Calculated properties

We ran GGA-PBEsol on monoclinic HfPb2 [P2_1/m] and found that its D(E) averaged from about 0.4 eV below to about 0.4 eV above E_F is 0.473 states/eV per atom and its frequency of the highest optical mode at Γ in the computed cell is 138.1 cm^-1.
When orthorhombic Ta2TiMo9 [Immm] is calculated with LDA, the D(E) averaged from about 0.4 eV below to about 0.4 eV above E_F is 0.597 states/eV per atom.
We ran WC on monoclinic YScW10 [C2/m] and found that its D(E) averaged from about 0.4 eV below to about 0.4 eV above E_F is 0.657 states/eV per atom.
When monoclinic SnPb3Ge2Si2 [C2] is calculated with GGA-PBEsol, the D(E) averaged from about 0.4 eV below to about 0.4 eV above E_F is 0.185 states/eV per atom and the mixing energy relative to Sn2GeSi and Pb2GeSi in the I212121 structure is 0.396 meV/atom.